Computed values

formula  symmetry  functional  result
V2CN  P6_3/mmc  r²SCAN  magnetization M 0.00 μB/atom
Ti3NbN5  Cmcm  PBEsol, with faces that a learned potential relaxed and DFT didn't  formation energy of a 5 nm nanoparticle from MLIP-relaxed slabs (no DFT relaxation) -1.368 eV atom⁻¹